DFT results

Q: What does r²SCAN+rVV10 give for ordered ZnIn0.5Al1.5Se4 [P1, #1]?
A: The ΔHf is -0.91 eV per atom.

Task: estimate the r²SCAN+rVV10 result for Ti13Se8S18 [P-3m1, #164].
Answer: ΔHf -1.45 eV per atom

Q: What does DFT (r2SCAN) give for ZnGa2GeN4 [I-42m]?
A: The ΔHf is -0.49 eV per atom.

Q: What does r²SCAN+rVV10 give for Hg2ZnBr2Cl2 [C2]?
A: The ΔHf is -0.84 eV per atom.

Q: What does r²SCAN+rVV10 give for LaEu2 [R-3m, #166]?
A: The ΔHf is 0.00 eV per atom.

Q: What does DFT (r2SCAN) give for SrLaCuGaO5 [Cm, #8]?
A: The ΔHf is -2.50 eV per atom.

Task: estimate the DFT (r2SCAN) result for Li8Mn13O32 [R32, #155].
Answer: ΔHf -2.00 eV per atom

Task: estimate the HSEsol result for PbIn15Te8S16 [Cm, #8].
Answer: ΔHf -0.54 eV per atom